formula  space group  method  remark  mixing energy relative to SrLuCuSe₃ and SrLuCuS₃ in the Cmcm structure [meV per atom]
Cu₂Lu₂S₅SeSr₂  Cm  WC  doubtful: it includes the strain energy of another functional's geometry  -3.522